- Bi1 Sb1 Sn1 Te4, neutral Sn vacancy (V_{Sn}) (site 2 of 2) in a sheet, 28 atoms per supercell, pure elements as reference: BLYP (remark: doubtful: it includes the strain energy of another functional's geometry) formation energy E_f 1.32 eV
- Mo1 Pd5, film, in (10-10) orientation,, ~8 Å thick ({11-20} of the parent hexagonal lattice), outermost Pd replaced by Ag: WC average DOS within approximately ±0.2 eV of the Fermi level 0.905 states/eV per atom